Computed values

InAsF₆ (112̄0) (space group R3̄), 7.6 Å film by HSE06 -> electron affinity 3.3 eV
MnAs₂F₁₂, isolated sheet by HSE06 -> electron affinity 5.2 eV
Hf3Zr2S4Se6 (space group Cm), sheet, 1 layer by r2SCAN+D3(BJ) -> electron affinity 5.1 eV
potassium lithium antimonide KLi₂Sb, (010)-oriented slab, about 14 Å thick (on the ordered crystal's own axes), with Na for the outermost Li by PBEsol -> electron affinity 1.6 eV